[HSE06 ΔSCF] SiO2 on Si(110), Si atom (bonded to 1 H at 1.52 Å, 1 O at 1.72 Å and 3 Si at 2.36 to 2.43 Å; bonded to the added H; 0.5 Å into the Si from the interface) at interstitial H (charge -1; 0.1 Å into the Si from the interface) in a stack (remark: atoms' shifts narrowly missed their lab check; one small model of the interface; the frozen core made Si's shifts 12% too large in test molecules): silicon 2p core-electron binding energy relative to its average inside the Si with the defect absent = -0.13 eV
[HSE06 ΔSCF] nitrogen-containing SiO2 on the ±(0001) surfaces of 4H-SiC, Si atom (bonded to 1 H at 1.74 Å and 4 C at 1.90 to 2.00 Å; bonded to the added H; 3.1 Å into the 4H-SiC from the interface at the Si face (0001) of 4H-SiC) at interstitial H (charge -1; 2.5 Å into the 4H-SiC from the interface at the Si face (0001) of 4H-SiC) in a stack (remark: atoms' shifts narrowly missed their lab check; one small model of the interface; the frozen core made Si's shifts 12% too large in test molecules): XPS binding-energy shift of Si 2p from the same atom's defect-free value = -0.61 eV
[HSE06 ΔSCF on r2SCAN geometries] diamond cubic Si (Fd-3m), interstitial Al, charge +1, atom: Si with 4 Si at 2.36 to 2.42 Å and 1 Al at 2.48 Å, 2.5 Å from the defect (remark: such values missed their lab check; one k-point can split like atoms by about 0.3 eV; the frozen core may make Si's shifts 10 to 20% too large): ΔE_B(Si 2p) relative to the perfect crystal = 0.66 eV